Task: estimate the DFT (r2SCAN) result for a Ga atom (bonded to 4 O; 3.38 Å from the defect) at interstitial H (charge +1; as a hydroxyl; nearest metals Ga at 2.3 Å, Zn at 2.4 Å, Zn at 2.6 Å, In at 2.8 Å and In at 2.8 Å) in amorphous InGaZnO4 (remark: such values missed their lab check; a learned potential made the glass; includes a lasting rearrangement of the glass; the sign means little, as η is near 1).
Answer: C_Q(⁷¹Ga) -16.9 MHz and ηQ 0.94